Computed values

* N_O-H complex near the a-Al2O3/a-In3GaZn2O8 interface, z = 0.1 Å into amorphous In3GaZn2O8, with z = 0 at interface 1: HISS (remark: one site in one model; the glass itself may hold the carrier; the passivant doesn't stay bonded at the defect; includes a wider rearrangement of the stack; its depth differs with its charge; the same calculation in HSE06 missed its lab check) ε(+5/0) − E_VBM, a-In3GaZn2O8 2.28 eV
* N on O's site near the interface of amorphous HfO2 on amorphous In3GaZn2O8, 0.5 Å into the amorphous In3GaZn2O8 from interface 1: HISS (remark: one site in one model; the glass itself may hold the carrier; includes a wider rearrangement of the stack; the same calculation in HSE06 missed its lab check) ε(0/-1) − E_VBM, a-In3GaZn2O8 2.61 eV